Calculated properties

According to r²SCAN+rVV10, a shorted capacitor of tetragonal (P42/nmc) HfO2 (100) between Si-ended CoSi2(001) electrodes (8 cation planes thick, clamped to the polar phase's lattice, pseudocubic indices, fourfold axis in the plane along the polar phase's long axis, fluorite-type CoSi2 strained to fit the film, abrupt single-domain model, at the narrower of its two interfaces) (remark: not checked against measurements; the electrode is strained by up to 5.6%; the film's middle turned polar; the film reconstructed here) has an areal number density of film O to electrode Si contacts of 7.6 per nm², a minimum d(O–Si) across the interface (film O, electrode Si) of 1.69 Å, a mean contact distance between the film's oxygen and the electrode's silicon atoms of 1.69 Å, an areal number density of film Hf to electrode Si contacts of 30.6 per nm², a minimum d(Hf–Si) across the interface (film Hf, electrode Si) of 2.93 Å and a mean contact distance between the film's hafnium and the electrode's silicon atoms of 3.06 Å. At the r²SCAN+rVV10 level, a shorted capacitor of polar (Pca21) Hf0.5Zr0.5O2 (001) between Si-ended CoSi2(001) electrodes (8 cation planes thick, ordered alloy, fluorite-type CoSi2 strained to fit the film, abrupt single-domain model, polarization counted from cubic fluorite, with 1 O removed for each outermost cation at its top interface, polarized toward the top interface, at the interface that the polarization points away from) (remark: not checked against measurements; the electrode is strained by up to 5.1%) shows an areal number density of film O to electrode Si contacts of 7.6 per nm², a minimum d(O–Si) across the interface (film O, electrode Si) of 1.68 Å, a mean contact distance between the film's oxygen and the electrode's silicon atoms of 1.68 Å, an areal number density of film Zr to electrode Si contacts of 11.4 per nm², a minimum d(Zr–Si) across the interface (film Zr, electrode Si) of 3.11 Å and a mean contact distance between the film's zirconium and the electrode's silicon atoms of 3.28 Å.